DFT results

Compound	Space group	Functional	Result
monoclinic Ti2Pt3Zn	C2/m	r²SCAN	elastic tensor component C11 336 GPa; elastic tensor component C12 164 GPa; elastic tensor component C13 143 GPa; elastic tensor component C22 279 GPa; elastic tensor component C23 181 GPa; elastic tensor component C33 302 GPa
rhombohedral Y8AsTe4S3	R-3m	r2SCAN+rVV10	elastic tensor component C11 138 GPa; elastic tensor component C12 41.5 GPa; elastic tensor component C13 56.0 GPa; elastic tensor component C33 130 GPa; elastic tensor component C44 62.6 GPa; elastic tensor component C14 -24.3 GPa
tetragonal MgNi2Al	P4/mmm	r²SCAN	elastic tensor component C11 161 GPa; elastic tensor component C12 108 GPa; elastic tensor component C13 112 GPa; elastic tensor component C33 139 GPa; elastic tensor component C44 103 GPa; elastic tensor component C66 96.0 GPa
La2IrGa	P21/m	r²SCAN	elastic tensor component C11 75.2 GPa; elastic tensor component C12 43.5 GPa; elastic tensor component C13 39.6 GPa; elastic tensor component C22 105 GPa; elastic tensor component C23 62.7 GPa; elastic tensor component C33 90.1 GPa
rhombohedral HfNb3O6	R-3	r²SCAN	elastic tensor component C11 245 GPa; elastic tensor component C12 114 GPa; elastic tensor component C13 104 GPa; elastic tensor component C33 234 GPa; elastic tensor component C44 87.4 GPa; elastic tensor component C14 23.9 GPa
triclinic BaSbS2F	P-1	r2SCAN+rVV10	elastic tensor component C44 12.4 GPa; elastic tensor component C55 15.8 GPa; elastic tensor component C66 17.2 GPa; elastic tensor component C14 -1.0 GPa; elastic tensor component C15 3.0 GPa; elastic tensor component C16 0.2 GPa
orthorhombic V6FeRu	Cmmm	r²SCAN	elastic tensor component C11 338 GPa; elastic tensor component C12 85.1 GPa; elastic tensor component C13 77.7 GPa; elastic tensor component C22 291 GPa; elastic tensor component C23 162 GPa; elastic tensor component C33 279 GPa
wurtzite-stannite Ag2HgSnSe4	-	r2SCAN+rVV10	elastic tensor component C44 10.0 GPa; elastic tensor component C55 9.1 GPa; elastic tensor component C66 7.9 GPa
triclinic C10H18O4	P-1	r2SCAN+rVV10	elastic tensor component C11 15.7 GPa; elastic tensor component C12 11.7 GPa; elastic tensor component C13 9.6 GPa; elastic tensor component C22 28.0 GPa; elastic tensor component C23 11.3 GPa; elastic tensor component C33 27.7 GPa
cubic Ni21Zn2B6	Fm-3m	r²SCAN	elastic tensor component C11 351 GPa; elastic tensor component C12 178 GPa; elastic tensor component C44 97.9 GPa
tetragonal HfZrZnAl	I-4m2	r²SCAN	elastic tensor component C11 171 GPa; elastic tensor component C12 68.4 GPa; elastic tensor component C13 94.1 GPa; elastic tensor component C33 149 GPa; elastic tensor component C44 93.8 GPa; elastic tensor component C66 12.2 GPa
tetragonal RhCu3Al4	P4/mmm	r²SCAN	elastic tensor component C11 187 GPa; elastic tensor component C12 139 GPa; elastic tensor component C13 132 GPa; elastic tensor component C33 180 GPa; elastic tensor component C44 103 GPa; elastic tensor component C66 92.6 GPa